HSE06 ΔSCF on r²SCAN geometries run on monoclinic HfO2 [P21/c], (Ba_Hf + N_O) complex, charge +3, on the O site with 3 Hf at 2.04 to 2.14 Å, atom: O with 1 N at 1.26 Å, 2 Hf at 2.21 to 2.66 Å and 1 Ba at 2.50 Å, 1.3 Å from the defect (remark: such values missed their lab check) finished: core-level O 1s binding-energy shift (relative to the same site in the perfect crystal) = 4.95 eV, core-level O 1s binding-energy shift (relative to the mean over O's sites in the perfect crystal) = 4.69 eV
r²SCAN ΔSCF on r²SCAN+rVV10 geometries run on hydroxylated α-Al2O3(0001), with 15.3 bridging OH per nm², O atom (bonded to C and Zr; one of 4 alike) of intact adsorbed Zr(OMe)4, coverage 0.73 per nm² (remark: not checked against measurements) finished: core-level O 1s binding-energy shift (relative to O bonded to C and Zr in gaseous Zr(OMe)4) = -1.98 eV, initial-state part of the O 1s shift (relative to O bonded to C and Zr in gaseous Zr(OMe)4) = -1.16 eV, final-state (screening) part of the O 1s shift (relative to O bonded to C and Zr in gaseous Zr(OMe)4) = -0.82 eV
HSE06 ΔSCF on r²SCAN geometries run on amorphous In-Ga oxide (In:Ga = 1:2), O atom (neighbours Ga at 1.83 Å (which has 4 O), In at 2.04 Å (5 O), In at 2.12 Å (5 O); 2.56 Å from the defect) at interstitial H (charge -1; as H on metal; nearest metals Ga at 1.7 Å, In at 1.9 Å, Ga at 3.1 Å, Ga at 3.2 Å and In at 3.2 Å) (remark: not checked against measurements; a learned potential made the glass; usually not the lowest form at this charge; includes a lasting rearrangement of the glass; without the cell's charged background, about 0.2 eV higher per unit of positive charge) finished: core-level O 1s binding-energy shift (relative to its element's mean in the defect-free film) = 0.01 eV
LAK ΔSCF on r²SCAN geometries run on orthorhombic Hf0.5Zr0.5O2 film between (001)-oriented tungsten electrodes, with 6.0 extra oxygen atoms per square nanometer, O atom (bonded to 2 W at 2.03 to 2.45 Å and 2 Hf at 2.12 to 2.35 Å; 2.4 Å from the defect's centre; 1.7 Å into the orthorhombic Hf0.5Zr0.5O2 from the electrode's outer plane that the polarization points away from) at interstitial H (0.9 Å outside the electrode's outer plane that the polarization points away from) in a stack (remark: atoms' shifts narrowly missed their lab check; one small model of the interface; the stack has a lower, rebuilt form; the shift's zero is unsure by a few tenths of an eV) finished: core-level O 1s binding-energy shift (relative to the mean line 3 to 5.5 Å from the metal in the orthorhombic Hf0.5Zr0.5O2 without the defect) = -0.72 eV
HSE06 ΔSCF on r²SCAN geometries run on amorphous In-Ga mixed oxide with a molar In-to-Ga ratio of 2:1, O atom (of a hydroxyl; neighbours In at 2.12 Å (which has 6 O), Ga at 2.17 Å (6 O), In at 2.52 Å (4 O); H at 0.972 Å; 0.97 Å from the defect) at interstitial H (charge -1; as a hydroxyl; nearest metals In at 2.5 Å, Ga at 2.7 Å, In at 2.8 Å, In at 2.8 Å and Ga at 2.9 Å) (remark: a learned potential made the glass; it may ionize in a larger cell; metals trap two of the electrons, and in HSE06 such forms are almost never as stable as charge +1; includes a lasting rearrangement of the glass; without the cell's charged background, about 0.2 eV higher per unit of positive charge) finished: core-level O 1s binding-energy shift (relative to its element's mean in the defect-free film) = 1.19 eV
r²SCAN ΔSCF run on amorphous Ga-Zn mixed oxide with a molar Ga-to-Zn ratio of 1:5, O atom (neighbours Zn at 1.97 Å (which has 4 O), Zn at 2.03 Å (4 O), Zn at 2.03 Å (4 O), Zn at 2.12 Å (4 O); 2.58 Å from the defect) at interstitial H (charge -1; as H on metal; nearest metals Zn at 1.5 Å, Zn at 2.0 Å, Zn at 2.7 Å, Zn at 2.8 Å and Zn at 3.0 Å) (remark: not checked against measurements; a learned potential made the glass; usually not the lowest form at this charge; without the cell's charged background, about 0.2 eV higher per unit of positive charge) finished: core-level O 1s binding-energy shift (relative to its element's mean in the defect-free film) = -0.60 eV
r²SCAN ΔSCF run on amorphous In-Ga mixed oxide with a molar In-to-Ga ratio of 1:5, O atom (neighbours Ga at 1.85 Å (which has 4 O), Ga at 1.91 Å (5 O), Ga at 2.10 Å (5 O); 2.45 Å from the defect) at interstitial H (charge -1; as H on metal; nearest metals Ga at 1.5 Å, Ga at 2.6 Å, Ga at 2.7 Å, In at 2.8 Å and Ga at 3.1 Å) (remark: not checked against measurements; a learned potential made the glass; usually not the lowest form at this charge; includes a lasting rearrangement of the glass; without the cell's charged background, about 0.2 eV higher per unit of positive charge) finished: core-level O 1s binding-energy shift (relative to its element's mean in the defect-free film) = -0.66 eV
PBEsol ΔSCF on HSE06 geometries run on HfO2 on Al2O3 (both amorphous), O atom (bonded to 3 Al at 1.77 to 1.84 Å; 3.4 Å from the defect's centre; 4.7 Å into the amorphous Al2O3 from the other interface) at an O vacancy (charge +2; 5.1 Å into the amorphous Al2O3 from the interface) in a stack (remark: atoms' shifts narrowly missed their lab check; one small model of the interface; includes a wider rearrangement of the stack) finished: core-level O 1s binding-energy shift (relative to the same atom without the defect) = 1.64 eV, initial-state part of the O 1s shift (relative to the same atom without the defect) = 1.39 eV, final-state (screening) part of the O 1s shift (relative to the same atom without the defect) = 0.25 eV